First-principles data

Within RPBE, OH adsorbate on a clean ZrN(100) substrate (undissociated, 0.73 molecules/nm²) (remark: the program warned about an electronic state) is found to have a shortest bond from adsorbate O to surface Zr of 2.03 Å.